Calculated properties

GaC4N2H4Cl3 (space group C2/c, #15) by DFT-HSE06 -> calculated least direct gap 4.51 eV, calculated band gap with spin-orbit coupling 4.50 eV
K2TlRh3F12 (space group R-3m) by DFT-r2SCAN -> electron density of states mass 15 m_e, effective density of conduction states at 300 K 1.5e+21 per cm³, distance to the next conduction band 0.00 eV, hole mass 8.3 m_e, hole density of states mass 13 m_e, effective density of valence states at 300 K 1.2e+21 per cm³
CrCoN2 (space group R3m, #160) by DFT-r2SCAN -> interband ε2 (3 eV) 12, interband ε2 (5 eV) 5.1
Ru5W (space group Amm2, #38) by DFT-r2SCAN -> interband ε2 (3 eV) 33, interband ε2 (5 eV) 12
CuRu4Hf5 (space group P4/mmm, #123) by DFT-r2SCAN -> mean Bader charge (Hf) 1.54 e, mean Bader charge (Ru) -1.62 e, mean Bader charge (Cu) -1.22 e
Zn2Au4MgLa (space group R-3m, #166) by DFT-r2SCAN -> interband ε2 (0.5 eV) 66, interband ε2 (0.75 eV) 55, interband ε2 (1 eV) 55, interband ε2 (1.25 eV) 36, interband ε2 (1.5 eV) 25, interband ε2 (2 eV) 15
Ga2ZnAg4 (space group Immm, #71) by DFT-r2SCAN -> width of hyperbolic range 0.00 eV, mean interband ε2 from 800 to 2500 nm 55
Cu2IrMg4 (space group R-3m, #166) by DFT-r2SCAN -> permittivity at 633 nm (ε1) -3.2, permittivity at 633 nm (ε2) 18
CeCuIn (space group P-62m) by DFT-r2SCAN -> electrons per atom (filled shells, In 5s) 1.1, band centre from the Fermi level (filled shells, In 5s) -5.63 eV, electrons per atom (filled shells, In 5p) 2.3, band centre from the Fermi level (filled shells, In 5p) -2.18 eV
ullmannite-type PdSbSe by DFT-r2SCAN -> states at the Fermi level per eV per atom of its element (Pd 4d) 0.42, states at the Fermi level per eV per atom of its element (Sb 5s) 0.11, states at the Fermi level per eV per atom of its element (Sb 5p) 0.23, states at the Fermi level per eV per atom of its element (Se 4p) 0.44
C36H26Br2N2O8 (space group P-1) by r2SCAN+rVV10 -> quadrupole coupling size (Br) 542 MHz, highest NQR line (Br) 272 MHz
BaLa5Se6 (space group C2/m) by r2SCAN+rVV10 -> reflectance (450 nm) 8 %, reflectance (550 nm) 26 %, reflectance (633 nm) 23 %, reflectance (650 nm) 24 %
ZnCoFeV (space group F-43m, #216) by DFT-r2SCAN -> volume 11.9 Å³ per atom
CuZr2 (space group C2/m, #12) by DFT-r2SCAN -> mean Bader charge (Zr) 0.71 e, mean Bader charge (Cu) -1.42 e
RhMgLiH6 (space group P-43m, #215) by DFT-r2SCAN -> nearest neighbours (Rh–H) 1.63 Å, nearest neighbours (Mg–H) 2.31 Å, nearest neighbours (Li–H) 2.34 Å
Ag2IrMg8 (space group C2/m, #12) by DFT-r2SCAN -> field gradient Vzz (Ag) 4.10 ×10²¹ V/m², field gradient's asymmetry (Ag) 0.54
PdCd2Rb2Cl8 (space group C2/m, #12) by DFT-HSE06 -> calculated band gap 3.39 eV
TmNa3Br6 (space group C2, #5) by r2SCAN+rVV10 (remark: 4f levels left out) -> energy above hull 4 meV/atom, density 4.03 g/cm³
Sn2CoZr2 (space group C2/m, #12) by DFT-r2SCAN -> states at the Fermi level per eV per atom of its element (Zr 4d) 0.50, states at the Fermi level per eV per atom of its element (Co 3d) 0.55, states at the Fermi level per eV per atom of its element (Sn 5s) 0.011, states at the Fermi level per eV per atom of its element (Sn 5p) 0.13
RhZr6Ge2 (space group P-62m, #189) by DFT-r2SCAN -> resistivity times mean free path along worst axis 19.0 ×10⁻¹⁶ Ω m²
BaZrSi2O7 (space group C2) by DFT-r2SCAN -> bulk modulus 133 GPa
K2TeBr6 (space group P4/mnc) by r2SCAN+rVV10 -> band centre from the valence band top (filled shells, Br 4p) -1.73 eV
Na2LaIrH8 (space group P-3m1) by DFT-r2SCAN -> electron density of states mass 2.0 m_e, effective density of conduction states at 300 K 7.1e+19 per cm³, distance to the next conduction band 0.27 eV, hole mass 0.54 m_e, hole density of states mass 1.5 m_e, effective density of valence states at 300 K 4.4e+19 per cm³
Ti2SbN (space group P63/mmc, #194) by DFT-r2SCAN -> colour CIELAB (L*) 77, colour CIELAB (a*) 7, colour CIELAB (b*) -2, colour CIELAB (C*) 7
Ga2Rh3Mg (space group P-3m1, #164) by DFT-r2SCAN -> reflectance (450 nm) 50 %, reflectance (550 nm) 49 %, reflectance (633 nm) 50 %, reflectance (650 nm) 51 %
Mg2HfCo9 (space group R-3m) by DFT-r2SCAN -> mean Bader charge (Mg) 1.58 e, mean Bader charge (Hf) 1.66 e, mean Bader charge (Co) -0.54 e
BaYZn2Ge2 (space group P63/mmc) by DFT-r2SCAN -> log moment slope with log volume 1.14, hydrostatic bulk modulus 61.1 GPa
Ga3AgFr2F12 (space group R-3m, #166) by DFT-HSE06 -> calculated band gap 4.69 eV
Ni2GeSi (space group P21/m) by DFT-r2SCAN -> mean interband ε2 from 800 to 2500 nm 18
NdPrCl3 (space group C2/m, #12) by r2SCAN+rVV10 shifted to the HSE06 gap (remark: 4f levels left out) -> calculated onset above band gap 0.07 eV, onset of direct absorption at 10 per μm 1.39 eV, direct absorption at 589 nm 22 per μm, efficiency of an ideal solar cell 0.5 μm thick by direct absorption 29.7 %
CuPt2Rh (space group I4/mmm, #139) by DFT-r2SCAN -> calculated band gap with spin-orbit coupling 0.00 eV
IrYLaO6 (space group P-31c, #163) by DFT-r2SCAN -> hole mass (in the ab plane) 3.9 m_e, hole mass (along c) 4.8 m_e